First-principles data

Within r2SCAN meta-GGA, the nonpolar orthorhombic Pbcn polymorph of HfO₂ at an Si cation fraction of 6.25% (film constrained in plane to the (001) net of the polar phase, biaxially strained by -1%, own lowest-energy orientation, alloy modeled by one Hf₃₀Si₂O₆₄ SQS) (remark: not checked against measurements) is found to have a shortest pseudocubic lattice parameter of 4.947 Å, a middle pseudocubic lattice parameter of 5.245 Å and a long-axis lattice parameter of the pseudocubic cell of 5.588 Å.